According to PBEsol+D3(BJ), Cd8S4Te3Se (space group P3m1) (remark: doubtful: it includes the strain energy of another functional's geometry) has a mixing enthalpy with respect to P3m1 Cd2SSe and P3m1 Cd2STe of 1.078 meV per atom.